DFT results

HSE06@PBE run on zinc-blende CdS [F-43m], (110) surface, 6.2 Å film finished: theoretical band gap = 2.7 eV; vs measured: bulk CdS (sphalerite, F-43m): band gap 2.42 eV (298 K)